hybrid DFT (HSE06) gives substitutional In on Ge or Si sites at the Si/Si0.75Ge0.25(001) heterointerface (1.66×10¹⁴ per cm²) (remark: the alloy is an ordered stand-in) an E_seg (relative to bulk Si0.75Ge0.25) of -0.03 eV, a segregation energy from bulk Si of -0.19 eV and a partitioning energy (bulk Si minus bulk Si0.75Ge0.25) of 0.16 eV.